r2SCAN+rVV10 run on (000-1) face of 4H-SiC with one H on each top C atom, after adsorbing 6.1 HCl units per nm², 0.98 nm² cell (remark: a rebuilt layer, which a real surface needn't reach; from a provisional projection; on the hexagonally stacked one of this polytype's two terraces) finished: back-bond strength as mean ICOHP before modification, C–Si bonds that stay intact at surface C bonding to 1 added H = -7.23 eV, mean ICOHP of the intact C–Si back bonds after modification, for surface C bonded to 1 added H = -7.43 eV